BeMn3Te4 (space group P3m1); PBEsol+SOC (remark: not the ground state); density of states within about 0.2 eV of the Fermi level: 0.579 states/eV per atom; largest spin moment on one atom: 4.297 μB; largest orbital moment on one atom, in size: 0.029 μB
Y2TiRh3 (space group P4/mmm), on the lattice of Sc2TiRh3; r2SCAN+SOC; density of states within about 0.2 eV of the Fermi level: 0.660 states/eV per atom